First-principles data

1. Co5 Nb1 (P-62m): DFT-HSE06 (remark: doubtful: the cell isn't fully relaxed) net spin moment 1.4 μB per atom
2. TlCd2BO3BrCl (R3): DFT-PBEsol min. optical phonon freq. at Γ (imag. as negative) 18.62 cm-1, average ε∞ 3.190, directionally averaged long-wavelength refractive index 1.786, birefringence Δn (ne − no) -0.057